Simulation summary

Cu3Au-type Pt$_3$Sn, silicon replacing tin (Si$_{Sn}$), with 25% silicon; r²SCAN+SOC; D(E) averaged from about 0.4 eV below to about 0.4 eV above E$_F$ 0.293 states/eV per atom
YAuSi [P6$_3$mc, No. 186], (11$\bar{2}$0) face, t$_{film}$ = 8.5 Å; DFT-HSE06 (remark: doubtful: it includes the strain energy of another functional's geometry); E$_{surf}$ 1.44 J/m^2
Hf$_2$Ge [I4/mcm, No. 140], beryllium replacing germanium (Be$_{Ge}$), with 12.5% beryllium; DFT-PBEsol; D(E) averaged from about 0.4 eV below to about 0.4 eV above E$_F$ 0.607 states/eV per atom
monoclinic ordered Mg0.5Hg0.5Se0.125S0.125Te0.75 [Cm]; DFT-PBEsol; formation enthalpy -0.50 eV per atom
GdZnAsO [P4/nmm], (100) surface, 3.9 Å film; DFT-PBEsol; IP 4.19 eV
Ba$_4$N$_2$FBr [R$\bar{3}$m, No. 166], carbon replacing nitrogen (C$_{N}$), 1 in every 8 substituted; MACE-MPA-0 (machine-learned potential); substitutional energy 2.91 eV
PuBr$_3$ [Cmcm, No. 63], 2D form, thickness of 2 layers; rVV10+SOC; magnetization M 1.18 Bohr magnetons per atom
FeSi-type RuSi [P213], Au substituting for Si, 1 in 16; DFT-r2SCAN; length of lattice vector a 4.733 Å; mean dopant–neighbour distance over the 13 closest atoms 2.763 Å; relative change in mean atomic volume 1.552 %
MgAg$_3$ [P6$_3$/mmc, No. 194], (0001) face, t$_{film}$ = 4.7 Å; r²SCAN+SOC (remark: doubtful: it includes the strain energy of another functional's geometry); E$_{surf}$ 0.87 J/m^2
MgZn$_4$S$_4$Se [Imm2, No. 44], gallium replacing magnesium (Ga$_{Mg}$), 1 in every 5 substituted; DFT-r2SCAN; calculated widest DOS gap near the Fermi level E$_F$ 2.018 eV; calculated energy of the lowest unoccupied state relative to the highest occupied state 0.035 eV
FePt$_4$Pd [P4/mmm, No. 123], (110) face, t$_{film}$ = 5.8 Å; vdW-DF2 (remark: doubtful: it includes the strain energy of another functional's geometry); E$_{surf}$ 1.40 J/m^2
MgZn2F6 [P-31m]; DFT-r2SCAN; harmonic mean of the directional hole effective masses 2.235 mₑ